r2SCAN with a full core hole predicts that an O atom (neighbours In at 2.14 Å (which has 5 O), In at 2.21 Å (5 O), In at 2.27 Å (5 O), In at 2.31 Å (6 O)) in amorphous In-Ga oxide (In:Ga = 3:1) (defect-free, quenched sample 6, 1 eV broadening, energy scale calibrated to ZnO's measured peak) (remark: such values missed their lab check; a learned potential made the glass) has an onset energy of the oxygen K-edge NEXAFS spectrum at the 0.25 Mb level of 531.25 eV, a centre of gravity of the oxygen K-edge X-ray absorption spectrum over 528–548 eV of 538.20 eV, a photon energy of the 1st of 2 absorption maxima at the oxygen K edge of 532.9 eV and an O K-edge photoabsorption peak location (no. 2 of 2) of 537.3 eV.
LAK with a full core hole on r2SCAN geometries gives an O atom (neighbours Zn at 2.03 Å (which has 5 O), Zn at 2.06 Å (5 O), In at 2.08 Å (5 O), In at 2.32 Å (5 O)) in amorphous multicomponent oxide with In, Ga and Zn cations in a mole ratio of 5:1:3 (defect-free, melt-quenched sample 6, broadened by 1 eV, energy scale aligned to the experimental peak of ZnO) (remark: such values missed their lab check; a learned potential made the glass) an onset energy of the oxygen K-edge NEXAFS spectrum at the 0.25 Mb level of 531.28 eV, a centre of gravity of the oxygen K-edge X-ray absorption spectrum over 528–548 eV of 538.52 eV, a photon energy of the 1st of 4 absorption maxima at the oxygen K edge of 533.5 eV, an O K-edge photoabsorption peak location (no. 2 of 4) of 537.5 eV, an oxygen K-edge NEXAFS peak position (3rd peak out of 4) of 539.5 eV and a location of the 4th of 4 maxima in the O K-edge absorption cross-section of 544.5 eV.
r2SCAN with half a core hole gives an O atom (neighbours Ga at 1.80 Å (which has 4 O), In at 2.15 Å (6 O), In at 2.22 Å (6 O); 2.6 Å from the defect) at an O vacancy (charge 0; the missing O was bonded to 1 In, 2 Ga and 1 Zn; nearest metals Ga at 1.8 Å, In at 1.8 Å, Zn at 2.5 Å, Ga at 2.5 Å and Ga at 3.5 Å) in amorphous multicomponent oxide with In, Ga and Zn cations in a mole ratio of 3:2:1 (1 eV line broadening, absolute energy scale set by the measured peak of ZnO) (remark: such values missed their lab check; a learned potential made the glass) an onset energy of the oxygen K-edge NEXAFS spectrum at the 0.25 Mb level of 531.73 eV, a centre of gravity of the oxygen K-edge X-ray absorption spectrum over 528–548 eV of 538.55 eV, a photon energy of the 1st of 3 absorption maxima at the oxygen K edge of 533.9 eV, an O K-edge photoabsorption peak location (no. 2 of 3) of 536.8 eV and an oxygen K-edge NEXAFS peak position (3rd peak out of 3) of 544.6 eV.
r2SCAN with a full core hole predicts that an O atom (neighbours Ga at 1.85 Å (which has 4 O), In at 2.08 Å (4 O), In at 2.16 Å (6 O)) in amorphous ternary oxide containing indium and gallium in a mole ratio of 2 to 1 (defect-free, melt-quenched sample 6, broadened by 1 eV, energy scale aligned to the experimental peak of ZnO) (remark: such values missed their lab check; a learned potential made the glass) has an onset energy of the oxygen K-edge NEXAFS spectrum at the 0.25 Mb level of 531.97 eV, a centre of gravity of the oxygen K-edge X-ray absorption spectrum over 528–548 eV of 538.15 eV, a photon energy of the 1st of 3 absorption maxima at the oxygen K edge of 534.5 eV, an O K-edge photoabsorption peak location (no. 2 of 3) of 536.6 eV and an oxygen K-edge NEXAFS peak position (3rd peak out of 3) of 538.3 eV.
r2SCAN with half a core hole gives an O atom (neighbours Ga at 1.86 Å (which has 4 O), Ga at 2.02 Å (5 O), In at 2.24 Å (6 O), In at 2.37 Å (5 O); 3.37 Å from the defect) at an O vacancy (charge 0; the missing O was bonded to 2 Ga and 1 Zn; nearest metals Zn at 1.5 Å, Ga at 1.5 Å, Ga at 2.6 Å, In at 3.3 Å and In at 3.8 Å) in amorphous InGaZnO₄ with a low mass density of 5.24 g cm⁻³ (1 eV line broadening, absolute energy scale set by the measured peak of ZnO) (remark: such values missed their lab check; a learned potential made the glass; includes a lasting rearrangement of the glass) an onset energy of the oxygen K-edge NEXAFS spectrum at the 0.25 Mb level of 532.03 eV, a centre of gravity of the oxygen K-edge X-ray absorption spectrum over 528–548 eV of 539.06 eV, a photon energy of the 1st of 3 absorption maxima at the oxygen K edge of 533.6 eV, an O K-edge photoabsorption peak location (no. 2 of 3) of 537.9 eV and an oxygen K-edge NEXAFS peak position (3rd peak out of 3) of 541.2 eV.
LAK with a full core hole on r2SCAN geometries predicts that an O atom (neighbours Ga at 1.85 Å (which has 4 O), Ga at 1.91 Å (5 O), In at 2.27 Å (6 O)) in amorphous multicomponent oxide with In, Ga and Zn cations in a mole ratio of 2:2:1 (defect-free, melt-quenched sample 5, broadened by 1 eV, energy scale aligned to the experimental peak of ZnO) (remark: such values missed their lab check; a learned potential made the glass) has an onset energy of the oxygen K-edge NEXAFS spectrum at the 0.25 Mb level of 532.52 eV, a centre of gravity of the oxygen K-edge X-ray absorption spectrum over 528–548 eV of 538.41 eV, a photon energy of the 1st of 4 absorption maxima at the oxygen K edge of 534.5 eV, an O K-edge photoabsorption peak location (no. 2 of 4) of 536.3 eV, an oxygen K-edge NEXAFS peak position (3rd peak out of 4) of 540.5 eV and a location of the 4th of 4 maxima in the O K-edge absorption cross-section of 543.7 eV.
r2SCAN with half a core hole predicts that an O atom (neighbours Ga at 1.82 Å (which has 4 O), Ga at 1.87 Å (4 O), In at 2.14 Å (5 O)) in amorphous In-Ga oxide (In:Ga = 1:2) (defect-free, quenched sample 7, 1 eV broadening, energy scale calibrated to ZnO's measured peak) (remark: such values missed their lab check; a learned potential made the glass) has an onset energy of the oxygen K-edge NEXAFS spectrum at the 0.25 Mb level of 532.72 eV, a centre of gravity of the oxygen K-edge X-ray absorption spectrum over 528–548 eV of 539.16 eV, a photon energy of the 1st of 2 absorption maxima at the oxygen K edge of 536.7 eV and an O K-edge photoabsorption peak location (no. 2 of 2) of 538.2 eV.
r2SCAN with half a core hole predicts that an O atom (neighbours Ga at 1.84 Å (which has 4 O), Zn at 1.92 Å (4 O), Zn at 1.92 Å (4 O)) in amorphous ternary oxide containing gallium and zinc in a mole ratio of 1 to 2 (defect-free, melt-quenched sample 6, broadened by 1 eV, energy scale aligned to the experimental peak of ZnO) (remark: such values missed their lab check; a learned potential made the glass) has an onset energy of the oxygen K-edge NEXAFS spectrum at the 0.25 Mb level of 532.05 eV, a centre of gravity of the oxygen K-edge X-ray absorption spectrum over 528–548 eV of 538.99 eV and a X-ray energy at which the O K-edge absorption has its only peak of 538.7 eV.
r2SCAN with half a core hole predicts that an O atom (neighbours Ga at 1.82 Å (which has 4 O), In at 2.13 Å (6 O), In at 2.31 Å (5 O); 2.36 Å from the defect) at an O vacancy (charge 0; the missing O was bonded to 2 Ga and 1 Zn; nearest metals Ga at 1.4 Å, Ga at 1.5 Å, Zn at 2.1 Å, Ga at 2.8 Å and Ga at 3.7 Å) in amorphous multicomponent oxide with In, Ga and Zn cations in a mole ratio of 2:1:1 (1 eV line broadening, absolute energy scale set by the measured peak of ZnO) (remark: such values missed their lab check; a learned potential made the glass) has an onset energy of the oxygen K-edge NEXAFS spectrum at the 0.25 Mb level of 531.96 eV, a centre of gravity of the oxygen K-edge X-ray absorption spectrum over 528–548 eV of 538.56 eV and a X-ray energy at which the O K-edge absorption has its only peak of 534.4 eV.
LAK with a full core hole on r2SCAN geometries gives an O atom (neighbours Zn at 1.94 Å (which has 5 O), Zn at 1.94 Å (4 O), In at 2.15 Å (6 O), In at 2.28 Å (5 O)) in amorphous In-Ga-Zn oxide (In:Ga:Zn = 2:1:3) (defect-free, quenched sample 4, 1 eV broadening, energy scale calibrated to ZnO's measured peak) (remark: such values missed their lab check; a learned potential made the glass) an onset energy of the oxygen K-edge NEXAFS spectrum at the 0.25 Mb level of 531.82 eV, a centre of gravity of the oxygen K-edge X-ray absorption spectrum over 528–548 eV of 538.52 eV, a photon energy of the 1st of 2 absorption maxima at the oxygen K edge of 533.3 eV and an O K-edge photoabsorption peak location (no. 2 of 2) of 537.4 eV.
r2SCAN with a full core hole predicts that an O atom (of a hydroxyl; neighbours Zn at 1.99 Å (which has 4 O), Zn at 2.00 Å (4 O), Zn at 2.15 Å (4 O); H at 0.987 Å; 0.99 Å from the defect) at interstitial H (charge +1; as a hydroxyl; nearest metals Zn at 2.3 Å, Zn at 2.5 Å, Zn at 2.5 Å, In at 2.6 Å and Zn at 2.7 Å) in amorphous ternary oxide containing indium and zinc in a mole ratio of 1 to 2 (1 eV line broadening, absolute energy scale set by the measured peak of ZnO) (remark: such values missed their lab check; a learned potential made the glass) has an onset energy of the oxygen K-edge NEXAFS spectrum at the 0.25 Mb level of 533.68 eV, a centre of gravity of the oxygen K-edge X-ray absorption spectrum over 528–548 eV of 539.71 eV, a photon energy of the 1st of 4 absorption maxima at the oxygen K edge of 535.8 eV, an O K-edge photoabsorption peak location (no. 2 of 4) of 539.5 eV, an oxygen K-edge NEXAFS peak position (3rd peak out of 4) of 543.7 eV and a location of the 4th of 4 maxima in the O K-edge absorption cross-section of 546.0 eV.
LAK with a full core hole on r2SCAN geometries predicts that an O atom (neighbours Ga at 1.81 Å (which has 4 O), Ga at 1.86 Å (5 O), In at 2.38 Å (6 O)) in amorphous multicomponent oxide with In, Ga and Zn cations in a mole ratio of 1:4:1 (defect-free, melt-quenched sample 8, broadened by 1 eV, energy scale aligned to the experimental peak of ZnO) (remark: such values missed their lab check; a learned potential made the glass) has an onset energy of the oxygen K-edge NEXAFS spectrum at the 0.25 Mb level of 532.25 eV, a centre of gravity of the oxygen K-edge X-ray absorption spectrum over 528–548 eV of 538.48 eV and a X-ray energy at which the O K-edge absorption has its only peak of 533.8 eV.